Computed values

r²SCAN+rVV10 predicts that trigonal NpHgPbCl₆ (P-31c) has a main component V_zz of the EFG tensor at Hg of 0.41 ×10²¹ V/m², a η of the EFG at Hg of 0.00, an absolute value of the nuclear quadrupole coupling constant of mercury of 3.85 MHz and a highest nuclear quadrupole resonance frequency of mercury of 1.92 MHz. DFT-r2SCAN predicts that hexagonal InAuZr₄C₂ (P-6m2) has an elastic constant C44 of 36.7 GPa. DFT-r2SCAN predicts that cubic InRhFeHf (F-43m) has a d_NN(Rh–In) of 2.78 angstrom. DFT-r2SCAN gives the 193Ir Mössbauer spectrum of CaIrPtGa2 (P4/nmm) an Ir quadrupole splitting of 4.15 mm/s, a main component V_zz of the EFG tensor at Ir of 26.9 ×10²¹ V/m² and a η of the EFG at Ir of 0.00. DFT-r2SCAN gives gold-197 Mössbauer spectra of monoclinic AuSr₂Si₂ (C2/m) an Au quadrupole splitting of 5.14 mm/s, a main component V_zz of the EFG tensor at Au of 48.5 ×10²¹ V/m² and a η of the EFG at Au of 0.04. DFT-r2SCAN predicts that gold-197 Mössbauer spectra of hexagonal AuLuSi (P-6m2) has an Au quadrupole splitting of 1.51 mm/s, a main component V_zz of the EFG tensor at Au of 14.2 ×10²¹ V/m² and a η of the EFG at Au of 0.00. r²SCAN with HSE06 band edges predicts that F on O's site in Ba2Nb2O7 (Cmc21) (site 4a at 0 0.3 0.21) (remark: further charges may be stable) has an E_c − ε(+1/0) of 0.69 eV. DFT-r2SCAN predicts that gold-197 Mössbauer spectra of hexagonal In₃AuRh₂Mg₃ (P-62m) has an Au quadrupole splitting of 2.18 mm/s, a main component V_zz of the EFG tensor at Au of 20.6 ×10²¹ V/m² and a η of the EFG at Au of 0.00.